Task: estimate the r2SCAN+rVV10 result for Se_S (site 6 of 8) in HfSn2PtS8 (P3m1, #156) (1 in 24).
Answer: unit cell dimension a 3.626 Å, lattice parameter c 23.32 Å, average bond length at the dopant site (3 nearest neighbors) 2.667 Å and ΔV_atom/V_atom 0.688 %

Q: What does DFT-r2SCAN give for Re substituting for Ir in IrO2 (P42/mnm) (1 in 8) (remark: doubtful)?
A: The net spin magnetization integrated over the cell is 0.727 μB.

Q: What does HSE06+D3(BJ) give for InAsS3 (Pnma, #62)?
A: The calculated maximum gap around the Fermi energy is 1.658 eV and the calculated ε(lowest unoccupied) − ε(highest occupied) is 1.658 eV.

Q: What does r2SCAN+D3(BJ)-ATM give for Vac_Sn^0 in La3PdSn3Ge2 (P31m, #157) (27-atom cell, from the pure elements)?
A: The E_f is 0.76 eV.

Task: estimate the DFT-PBEsol result for Vac_Au^0 in La2AuCu2 (P4/mbm, #127) (30-atom cell).
Answer: average DOS within approximately ±0.4 eV of the Fermi level 0.803 states/eV per atom

Task: estimate the HSE06+BSE result for BaMg2N2O8 (P-3, #147).
Answer: exciton binding energy (lowest direct state) 1.052 eV and index of refraction n at a wavelength of 589 nm accounting for electron-hole attraction 1.695

Task: estimate the TM result for Zr6N5O (C2/m).
Answer: calculated VBM–CBM gap 0.00 eV

Task: estimate the HSEsol result for CsPo (P63/mmc, #194).
Answer: calculated VBM–CBM gap 0.00 eV

Q: What does DFT-r2SCAN give for NiIn3 (P42/mnm, #136)?
A: The ΔE_f is -0.10 eV/atom.

Task: estimate the DFT-PBEsol result for B3P2Sb (P3m1, #156).
Answer: calculated ε(lowest unoccupied) − ε(highest occupied) 0.000 eV

Q: What does DFT-PBEsol give for Hg2SrZnO4 (P2/m) (remark: doubtful)?
A: The directionally averaged hole effective mass (harmonic mean) is 1.159 mₑ.

Q: What does HSEsol give for the (010) surface plane of BaCuBiSe3 (P21/m, #11) (10.4 Å film)?
A: The calculated minimum direct band gap is 1.587 eV.

Q: What does DFT-PBEsol give for Sr2CrNbO6 (C2/m, #12) (remark: not the ground state)?
A: The maximum local spin moment is 2.342 μB.

Q: What does DFT-r2SCAN give for Vac_S^0 in PdSnS (P213, #198) (24-atom cell, from the pure elements)?
A: The E_f is 2.16 eV.

Q: What does DFT-PBEsol give for Sc_i^0 in ScGe (Pnma, #62) (32-atom cell)?
A: The average DOS within approximately ±0.4 eV of the Fermi level is 0.541 states/eV per atom.

Q: What does DFT-r2SCAN give for Mg2La2Sb2N (I4/mmm, #139)?
A: The unit cell dimension a is 4.579 Å, the lattice parameter c is 16.13 Å, the crystal density is 5.733 g/cm³, the average distance from each atom to its closest neighbor is 2.575 Å and the closest atom–atom distance is 2.290 Å.

Q: What does DFT-HSE06 give for Pd6InSb (P-6m2, #187)?
A: The V/N is 16.0 Å^3/atom.

Q: What does TM give for Nb substituting for Hf (site 2 of 3) in Hf3Ti3C2N4 (P3m1) (1 in 12) (remark: doubtful: it includes the strain energy of another functional's geometry)?
A: The substitution energy E_sub is 1.33 eV.

Q: What does DFT (LDA) give for Fe_Co^0 (next to 4 Co, 2 Fe, 2 Mn and 4 Ni) in MnFe2Co3Ni6 (P2/m, #10) (24-atom cell, from the pure elements) (remark: doubtful: it includes the strain energy of another functional's geometry)?
A: The E_f is 0.16 eV.

Q: What does vdW-DF3-opt2 give for CaSn3Se4 (Pm-3m, #221) (remark: doubtful)?
A: The enthalpy of mixing ΔH_mix from the Fm-3m end members SnSe and CaSe is 1.519 meV atom⁻¹.

Q: What does GW (G0W0 from r2SCAN) give for Cu2ZnSnS4 (I-4)?
A: The calculated maximum gap around the Fermi energy is 0.604 eV and the calculated ε(lowest unoccupied) − ε(highest occupied) is 0.604 eV.

Task: estimate the HSE12s result for Y2Cu4GaAl3 (C222, #21).
Answer: average DOS within approximately ±0.4 eV of the Fermi level 0.415 states/eV per atom

Task: estimate the MS-PBEl result for Se_Te^0 (site 7 of 7) in Zr3TiSeTe7 (P3m1, #156) (36-atom cell, from the pure elements) (remark: doubtful: it includes the strain energy of another functional's geometry).
Answer: E_f -0.42 eV

Q: What does DFT-PBEsol give for Ge_Nb in A15 Nb3Pt (Pm-3n, #223) (1 in 24)?
A: The average DOS within approximately ±0.4 eV of the Fermi level is 0.980 states/eV per atom.